First-principles data

| compound | symmetry | case | method | result |
|---|---|---|---|---|
| rhombohedral MgTi4S8 | R-3m | S-site Cl (3-fold site), 1 out of 32 | HSE03 | density of states within about 0.4 eV of the Fermi energy 0.366 states/eV per atom |
| rhombohedral ordered Sn0.5Ge0.5 | R3m | neutral Sn vacancy (site 4 of 7), supercell of 42 atoms | PBEsol+D3(BJ) | density of states within about 0.4 eV of the Fermi energy 0.228 states/eV per atom |
| tetragonal YCuBC | P4/nmm | Cu-site Co, 1 out of 8 | r²SCAN+rVV10 | density of states within about 0.4 eV of the Fermi energy 0.297 states/eV per atom |
| tetragonal Ru2Al3 | I4/mmm | - | mBEEF | density of states within about 0.4 eV of the Fermi energy 0.278 states/eV per atom |
| tetragonal LaIrAl6 | P4/mmm | La-site Zr, 1 out of 4 | HISS | density of states within about 0.4 eV of the Fermi energy 0.251 states/eV per atom |
| trigonal Zr3Ir2RhAl3 | P31m | - | r²SCAN+SOC | density of states within about 0.4 eV of the Fermi energy 0.526 states/eV per atom |
| tetragonal Ti3Au2In | P4/mmm | - | AM05 | density of states within about 0.4 eV of the Fermi energy 1.212 states/eV per atom; largest atomic spin magnetic moment 0.009 μB |
| rhombohedral Ba3SbO6 | R-3 | - | v2-sregTM | density of states within about 0.4 eV of the Fermi energy 0.807 states/eV per atom |
| rhombohedral Mg4Au2In | R-3m | neutral Mg vacancy (10-fold site), supercell of 28 atoms | DFT (LDA) | density of states within about 0.4 eV of the Fermi energy 0.328 states/eV per atom |
| tetragonal Ni5GaSe8 | I-4m2 | - | DFT (LDA) | density of states within about 0.4 eV of the Fermi energy 0.634 states/eV per atom |
| hexagonal MoAl5 | P6322 | Al-site Be (site 1 of 3), 1 out of 40 | DFT (r2SCAN) | density of states within about 0.4 eV of the Fermi energy 0.186 states/eV per atom |
| tetragonal NiIn5 | I4/mcm | - | DFT (LDA) | density of states within about 0.4 eV of the Fermi energy 0.359 states/eV per atom |